{"formula": "BiCuSnS4", "sg": "No. 74", "xc": "HSE06+SOC", "undoped Seebeck coefficient α at 300 K (scattering rate ∝ DOS) [uV/K]": -489, "undoped Seebeck coefficient α at 600 K (scattering rate ∝ DOS) [uV/K]": -246, "undoped Seebeck coefficient α at 900 K (scattering rate ∝ DOS) [uV/K]": -167}
{"formula": "MgZnSeS", "sg": "No. 156", "case": "positive charge carriers (holes)", "xc": "HSE06+SOC", "maximum PF/τ at 600 K with a Seebeck coefficient of at least 100 μV/K in magnitude [×10¹⁰ W/(m K² s)]": 16}
{"formula": "2H-SnS2", "sg": "P-3m1", "xc": "r2SCAN+rVV10", "Sn-projected mean phonon frequency [cm⁻¹]": 138, "S-projected mean phonon frequency [cm⁻¹]": 250}
{"formula": "TlScTe2", "sg": "No. 166", "xc": "r2SCAN+rVV10", "square root of the c-axis mean-square displacement (MSD) of Tl at 298 K [Å]": 0.143, "root mean square atomic displacement (Tl, ⊥ c, 298 K) [Å]": 0.154, "square root of the c-axis mean-square displacement (MSD) of Sc at 298 K [Å]": 0.114, "root mean square atomic displacement (Sc, ⊥ c, 298 K) [Å]": 0.099, "square root of the c-axis mean-square displacement (MSD) of Te at 298 K [Å]": 0.107, "root mean square atomic displacement (Te, ⊥ c, 298 K) [Å]": 0.098}
{"formula": "CuAl2Cr3Se8", "sg": "R3m", "case": "at 600 K", "xc": "r2SCAN", "a-axis κ_ph within one 100 nm crystallite [W/mK]": 2.5, "lattice thermal conductivity along the b axis within a single 100 nm grain [W/mK]": 2.5, "lattice thermal conductivity along the c axis within a single 100 nm grain [W/mK]": 2.4}
{"formula": "MgHgZn2S4", "sg": "I-42m", "xc": "r2SCAN", "NLO coefficient d_powder [pm/V]": 13.6, "largest nonlinear optical coefficient d with fundamental and second harmonic polarised in the same direction [pm/V]": 18.5, "Miller coefficient [pm/V]": 0.147}
{"formula": "ZnGa2Se4", "sg": "P-42m", "case": "holes", "xc": "HSE06+SOC", "peak τ-scaled power factor σS²/τ at 300 K [×10¹⁰ W/(m K² s)]": 12, "peak τ-scaled power factor σS²/τ at 600 K [×10¹⁰ W/(m K² s)]": 42, "peak τ-scaled power factor σS²/τ at 900 K [×10¹⁰ W/(m K² s)]": 71}
{"formula": "stannite Cu2CdGeS4", "case": "positive charge carriers (holes)", "xc": "HSE06+SOC", "peak τ-scaled power factor σS²/τ at 300 K [×10¹⁰ W/(m K² s)]": 18, "peak τ-scaled power factor σS²/τ at 600 K [×10¹⁰ W/(m K² s)]": 46, "peak τ-scaled power factor σS²/τ at 900 K [×10¹⁰ W/(m K² s)]": 78}
{"formula": "Mg4GeSi", "sg": "No. 123", "xc": "r2SCAN", "static relative permittivity": 19.7}
{"formula": "scheelite GdVO4", "xc": "r2SCAN", "highest lattice vibrational frequency [cm⁻¹]": 911, "frequency of the uppermost LO branch as q → 0 [cm⁻¹]": 905, "centroid of the phonon DOS [cm⁻¹]": 379, "Debye temp. (from avg. phonon frequency) [K]": 726, "largest gap in the phonon spectrum [cm⁻¹]": 236, "ZPVE [meV per atom]": 70.4}
{"formula": "CH3NH3AsO2·H2O", "sg": "P21", "case": "electrons", "xc": "HSE06+SOC", "S (600 K, doping 1e+18 cm⁻³) [uV/K]": -715, "S (600 K, doping 1e+19 cm⁻³) [uV/K]": -516, "S (600 K, doping 1e+20 cm⁻³) [uV/K]": -320, "S (600 K, doping 1e+21 cm⁻³) [uV/K]": -140}
{"formula": "Na2Ca2(CO3)3", "sg": "No. 38", "xc": "r2SCAN", "NLO coefficient d_powder [pm/V]": 0.73, "largest nonlinear optical coefficient d with fundamental and second harmonic polarised in the same direction [pm/V]": 1.21, "Miller coefficient [pm/V]": 0.233}
{"formula": "LaScMoO6", "sg": "No. 149", "case": "electrons as charge carriers", "xc": "HSE06+SOC", "S (900 K, doping 1e+18 cm⁻³) [uV/K]": -815, "S (900 K, doping 1e+19 cm⁻³) [uV/K]": -616, "S (900 K, doping 1e+20 cm⁻³) [uV/K]": -419, "S (900 K, doping 1e+21 cm⁻³) [uV/K]": -227}
{"formula": "ThPS", "sg": "P4/nmm", "xc": "r2SCAN", "minimum P–P interatomic distance [Å]": 2.81, "d_NN(Th–S) [Å]": 2.93}
{"formula": "Ba(BF4)2", "sg": "No. 12", "case": "electrons as charge carriers", "xc": "r2SCAN+SOC", "S (900 K, doping 1e+18 cm⁻³) [uV/K]": -666, "S (900 K, doping 1e+19 cm⁻³) [uV/K]": -469, "S (900 K, doping 1e+20 cm⁻³) [uV/K]": -277, "S (900 K, doping 1e+21 cm⁻³) [uV/K]": -120}
{"formula": "Cd4BeSe5", "sg": "I-4", "xc": "r2SCAN and r2SCAN+rVV10", "remark": "signs depend on the cell's orientation", "electronic part of the linear electro-optic coefficient r41 [pm/V]": -1.79, "electronic part of the linear electro-optic coefficient r63 [pm/V]": -1.81, "electronic part of the linear electro-optic coefficient r51 [pm/V]": -1.45, "electronic part of the linear electro-optic coefficient r13 [pm/V]": -1.46}